DFT results

We ran HSEsol on BaMgIn₃ (I4mm) and found that its mean density of states in a window of roughly ±0.2 eV centred on E_F is 0.234 states/eV per atom.

When NiFeSe₂ (P-4m2) is calculated with HSE (remark: not the ground state), the mean density of states in a window of roughly ±0.2 eV centred on E_F is 0.217 states/eV per atom, the DOS spin polarization near E_F is 86.74 % and the maximum local spin moment is 3.644 μB.